Calculated properties

Formula, Case, Functional, Remark, "Gibbs energy of the third intermediate relative to the separated reactants (with the bond whole and a new group other than water on the metal, 25 °C) [kJ/mol]"
HF2⁻ attack on a TiF3-OTi(OH)3 cluster representing TiO2 with Ti–O bond rupture in aqueous medium, "with 3 extra explicit water molecules and 1 M etchant, route where the new group first attaches to the metal", ωB97M-V/C-PCM//B3LYP-D4, "this method missed its lab check; includes the metal's uptake of water; the metal may hold too few waters; forms with a further bridge, which can be much lower, were left out", -113.2